Simulation summary

| Compound | Case | Functional | Remark | e33 [C/m2] | e31 [C/m2] | e32 [C/m2] | e15 [C/m2] | e24 [C/m2] |
|---|---|---|---|---|---|---|---|---|
| polar orthorhombic (Pca21) ZrO2 with Ba on 3.12% of the cation sites and Nb on 6.25% of the cation sites | stress-free, one quasi-random Zr29Nb2BaO64 cell, single domain, axis 1 the long one and 3 along the polarization as counted from fluorite | LDA | not checked against measurements | -1.90 | -1.52 | -1.81 | -0.17 | 0.87 |